We ran rev-vdW-DF2 on SiH₄* → SiH₃* + H* on Ni/Si-terminated NiSi(111) with 1.9 Cp/nm² preadsorbed (1.54 nm² of surface per periodic cell) (remark: this method missed its lab check on clean surfaces' barriers; the surface itself rearranges; any barrier to entering the layer is left out) and found that its TS energy vs. gas-phase reactant is -0.24 eV. When solid Li2(diglyme)(hfac)2(H2O) (disordered molecular crystal modeled as ordered, space group P-1, 2 formula units in the primitive cell) is calculated with r2SCAN-D4//rev-vdW-DF2 (remark: the same calculation in rev-vdW-DF2 missed its lab check on differences between like compounds; melting and decomposition are ignored; this method overstates metal-organics' vapor pressures, on average over tenfold; a very soft mode may overstate the entropy and pressure), the log10 VP (Pa, 25 °C) is -7.6, the log10 VP (Pa, 150 °C) is 0.8, the log10 VP (Pa, 200 °C) is 2.9, the log10 VP (Pa, 250 °C) is 4.6 and the sublimation point at 1 Torr is 452 K. We ran DFT-r2SCAN on a Ga atom (bonded to 4 O; 3.83 Å from the defect) at an O vacancy holding one H (charge +1; as H on metal; the missing O was bonded to 1 In and 2 Ga; nearest metals Ga at 1.7 Å, In at 2.1 Å, Ga at 2.3 Å, Ga at 3.2 Å and Ga at 3.4 Å) in non-crystalline In-Ga oxide of metal composition In:Ga = 1:5 (remark: not checked against measurements; a learned potential made the glass; without the cell's charged background, about 0.2 eV higher per unit of positive charge; with the core hole its sign may differ) and found that its Ga 1s binding energy shift in the initial-state approximation, relative to the Ga mean in the pristine film is 0.09 eV and its initial-state ΔBE(Ga 1s) vs. the same atom without the defect is 0.27 eV. We ran DFT-HSE06 on Se on O's site in wurtzite BeO [P63mc] and found that its nearest-neighbour Se–Be distance, charge state +1 is 2.02 angstrom, its Se off-site displacement, q = +1 is 0.03 angstrom, its nearest-neighbour Se–Be distance, charge state 0 is 1.97 angstrom, its Se off-site displacement, q = 0 is 0.02 angstrom, its nearest-neighbour Se–Be distance, charge state -2 is 2.01 angstrom and its Se off-site displacement, q = -2 is 0.23 angstrom. We ran r2SCAN+rVV10 on the band of the Mo-O stretch of O bonded to Mo (one mode per cell) at the reacting site after the step MoO2Cl* → MoO2* + Cl* (earlier: MoO2Cl2 dissociates at its bond to Cl) on clean (101) surface of anatase TiO₂ (cell covering 1.2 square nanometres) (remark: the product may have lower forms) and found that its avg. bond length (stretching bonds) is 1.673 angstrom and its axial component of the bond's Cartesian interatomic force constant is 52.3 eV/Å². When a carbon dopant on an oxygen site (CO) in rock-salt MgO (charge q = 0, 2S = 2) is calculated with r2SCAN + T-matrix (remark: not checked against measurements; leaves out scattering by the defect's spin or reorientation; the change in the bonds probably reaches beyond the atoms calculated), the f_res,min from the phonon scattering phase shifts, sharp or broad resonance is 14 THz. When an iridium dopant on a silicon site (IrSi) in β-Si₃N₄ (charge -1, spin 1, about Cs symmetry, nucleus: Si with 4 N at 1.66 to 1.76 Å, 2.98 Å from the atom with the most spin, mean of 2 alike) is calculated with DFT-HSE06 (remark: the ground state is unsure; the isotropic part lacks core polarization), the ²⁹Si isotropic hyperfine coupling constant is -7.82 MHz and the ²⁹Si anisotropic hyperfine parameter b (with A∥ = a + 2b) is 0.65 MHz. When the etch step *OH + *OH → *O + H2O(g) (H2O forming from OH and a neighbouring OH; once the site has reacted with 2 HF) on (110)-oriented IrO₂ with a clean surface (simulation cell with a 1.20 nm² cross-section parallel to the surface) is calculated with transition-state theory on RPBE//r2SCAN+rVV10 (remark: not checked against measurements; its electronic state is in doubt; the initial surface may have a lower form; the products lie above the transition state), the log10 of the rate constant for crossing the barrier (in s⁻¹) at 25 °C is -22.1, the log10 of the rate constant for crossing the barrier (in s⁻¹) at 250 °C is -6.6 and the log10 of the rate constant for crossing the barrier (in s⁻¹) at 600 °C is 1.7. When the reactant complex (RC) of the silylation ReCl₅(g) + SiHCl₃(g) → Re(SiCl₃)Cl₄(g) + HCl(g) (multiplicity = 3) is calculated with r2SCAN-D4//ωB97X-D3(BJ) (remark: not checked against measurements; strong spin-orbit coupling is left out), the enthalpy change from the free reactants at 298 K is -8.6 kJ/mol. When decomposition of surface-bound Mo(cyclo-C(CHCH₃)CHCHCHCH) to adsorbed Mo and adsorbed cyclo-C(CHCH₃)CHCHCHCH on molybdenum (110) is calculated with harmonic transition-state theory on optB88-vdW//rev-vdW-DF2 (remark: the same calculation in rev-vdW-DF2 missed its lab check on barriers), the log10 of the reverse reaction rate per site in s⁻¹ at unit coverages and 300 °C is 10.6. When an O atom (bonded to 3 Ga at 1.86 to 1.94 Å) in amorphous Ga-Zn oxide (Ga:Zn = 5:1) (defect-free, quenched sample 3) is calculated with DFT-r2SCAN (remark: such values missed their lab check; a learned potential made the glass; the sign means little, as η is near 1), the ¹⁷O QCC (C_Q) is 5.12 MHz and the electric field gradient asymmetry parameter is 1. We ran r2SCAN+rVV10 on the removal of one surface atom as SiI(g) on mixed H/I-terminated Si(110), made from the one-H-per-top-Si-atom surface by replacing 4.8 H per nm² with I (simulation cell with a 1.25 nm² cross-section parallel to the surface) (remark: not checked against measurements; an upper bound) and found that its removal energy at the easiest site found, with any ligands taken from the surface is 5.19 eV. When an O atom (bonded to 3 Ga; 2.78 Å from the defect) at an O vacancy (charge +2; the missing O was bonded to 3 Ga; nearest metals Ga at 2.0 Å, Ga at 2.1 Å, Ga at 2.2 Å, In at 3.2 Å and Ga at 3.7 Å) in non-crystalline In-Ga oxide of metal composition In:Ga = 1:2 is calculated with DFT-r2SCAN (remark: not checked against measurements; a learned potential made the glass; includes a lasting rearrangement of the glass; without the cell's charged background, about 0.2 eV higher per unit of positive charge; with the core hole its sign may differ), the O 1s binding energy shift in the initial-state approximation, relative to the O mean in the pristine film is 0.90 eV and the initial-state ΔBE(O 1s) vs. the same atom without the defect is 0.70 eV. We ran r2SCAN ΔSCF on r2SCAN+rVV10 geometries on an O atom (bonded to H and C, and to 2 Ta of the surface) of intact adsorbed acetic acid on adsorbate-free Ta(110) (surface concentration Γ = 0.81 nm⁻²) (remark: not checked against measurements; at best metastable, as a reacted form is lower) and found that its O 1s BE shift (adsorbate-free surface WF added, ref. O bound to H and C in AcOH gas) is -1.07 eV, its initial-state part of the O 1s shift (relative to O bonded to H and C in gaseous AcOH, after adding the adsorbate-free surface's work function) is 2.51 eV and its final-state (screening) part of the O 1s shift (relative to O bonded to H and C in gaseous AcOH, after adding the adsorbate-free surface's work function) is -3.58 eV. We ran r2SCAN on HSE06 geometries on a magnesium dopant on a gallium site neighboring a zinc dopant on a gallium site (MgGa–ZnGa) in beta-Ga₂O₃ (charge -1, spin 1/2, on the Ga site with 4 O at a mean 1.84 Å and the Ga site with 6 O at a mean 2.00 Å, about C1 symmetry, nucleus: O with 1 Ga at 1.88 Å, 1 Zn at 1.99 Å and 1 Mg at 2.07 Å, with the most spin) and found that its ¹⁷O quadrupolar coupling constant CQ is -9.94 MHz and its integrated spin magnetization in the atom's Voronoi volume is 0.700 electrons. When a gold dopant on a titanium site (AuTi) in rhombohedral BaTiO₃ [R3m] (chemical potentials referenced to the elemental phases) is calculated with r2SCAN with HSE06 band edges (remark: not checked against measurements), the formation energy with the Fermi level at midgap is 11.11 eV and the defect charge state q (EF at midgap) is -1 e. When an aluminum dopant on a silicon site neighboring a nitrogen dopant on an oxygen site (AlSi–NO) in zircon-type ZrSiO₄ (charge +3, spin 1/2, about C1 symmetry, nucleus: N with 1 O at 1.16 Å, part of the defect and with the most spin) is calculated with DFT-HSE06, the ¹⁴N isotropic hyperfine coupling constant is 20.4 MHz, the nitrogen-14 anisotropic hyperfine parameter (A∥ − a)/2 is 42.1 MHz, the CQ(¹⁴N) is 7.41 MHz, the asymmetry parameter η is 0.35, the integrated spin magnetization in the atom's Voronoi volume is 0.705 electrons and the site-projected net spin of s character (PAW sphere) is 0.015 electrons. We ran RPBE ΔSCF on r2SCAN+rVV10 geometries on a surface Ta atom (bonded to 5 N, and to O of the adsorbate; 0.6 Å below the adsorbate-free surface's top heavy atom) beside intact adsorbed AlMe2(OiPr) on distorted cubic TaN(100) without adsorbates (surface concentration Γ = 0.65 nm⁻²) (remark: its lab check passed, but had no case like this; the thin slab distorts; the surface is metastable, as it has a lower form; the slab is probably too thin, so it may be 0.4 eV off; its calibration, in a metal, may not carry over) and found that its Ta 4f7/2 binding energy (referenced to the Fermi level, calibrated to one measured line) is 23.86 eV. We ran transition-state theory on RPBE//r2SCAN+rVV10 on the reaction H(g) + F* → HF(g) (abstraction by a radical) at a surface C atom on otherwise H-passivated C(111) diamond surface (next to an H-covered C atom, in-plane cell area 0.88 nm²) (remark: r2SCAN+rVV10 missed its lab check on barriers) and found that its log10 of the rate in s⁻¹ per unoccupied site for gas-phase reactant at 1 Torr crossing the barrier at 700 °C is 2.5, its log10 of the rate in s⁻¹ per unoccupied site for gas-phase reactant at 1 Torr crossing the barrier at 900 °C is 3.1 and its log10 of the rate in s⁻¹ per unoccupied site for gas-phase reactant at 1 Torr crossing the barrier at 1100 °C is 3.5. We ran DFT-HSE06 on C on O's site in wurtzite ZnO [P63mc] (remark: this charge state isn't settled) and found that its nearest-neighbour C–O distance, charge state +6 is 1.28 angstrom and its C off-site displacement, q = +6 is 2.13 angstrom. When the reaction Y-O + H2 → Y-H + H-O of one molecule with one Y-O bond in a-Y₂O₃ (a 2.28-Å bond chosen so that the product is low in energy, with 6 O on the attacked Y and 4 Y on the leaving O at 89°, 100° and 134° to the bond) is calculated with rev-vdW-DF2 on r2SCAN+rVV10 geometries (remark: the same calculation in r2SCAN+rVV10 missed its lab check on reaction energies; a learned potential made the glass; other bonds change too; the search is unsure in glasses with a metal; the attacked bond doesn't fully break), the ΔrE relative to the infinitely separated molecule and glass, negative if exoergic is 0.02 eV. When thermal ALD of Ni on Ni(111) from Ni(tmeda)Cl₂, then O₂ (doses: 10 Pa for 2 s then 100 Pa for 10 s, with 5 s purges, tmeda: tetramethylethylenediamine) is calculated with a mean-field microkinetic model on r2SCAN+rVV10//rev-vdW-DF2 (worse than guessing on published processes) (remark: this model missed its lab check; the growth of metal is probably false, as such processes give oxides; the model has no sink for the precursor's carbon, so any that stays limits growth; the precursor may be bound too weakly, as this method favours another spin; no growth of Ni, with solid NiO favoured; that may be false, as this functional puts deposition too far uphill), the net growth per cycle of nickel at a deposition temperature of 100 °C is 0.00 atoms/nm², the net growth per cycle of nickel at a deposition temperature of 200 °C is 0.00 atoms/nm², the net growth per cycle of nickel at a deposition temperature of 300 °C is 0.00 atoms/nm² and the net growth per cycle of nickel at a deposition temperature of 400 °C is 0.00 atoms/nm². When Mg on Ga's site next to S on As's site in zinc-blende GaAs [F-43m] (charge 0, C3v symmetry, local vibrational mode: the highest of 2, shared by the defect's Mg and S) is calculated with PBEsol at r2SCAN's lattice, the harmonic vibrational frequency (64-site supercell, single k-point) is 322 cm-1. When an ordered substitutional alloy with Se occupying 1/16 of the W sites in W [Im-3m] (charge-neutral W₁₅Se cell with Pm-3m symmetry, uniaxial tensile loading along [100], all other stress components relaxed to zero) is calculated with DFT-r2SCAN, the true stress σ at a tensile strain of 1% is 3.55 GPa, the true stress σ at a tensile strain of 2.5% is 8.44 GPa, the true stress σ at a tensile strain of 5% is 15.2 GPa, the true stress σ at a tensile strain of 7.5% is 20.3 GPa, the true stress σ at a tensile strain of 10% is 23.8 GPa and the true stress σ at a tensile strain of 12.5% is 25.9 GPa.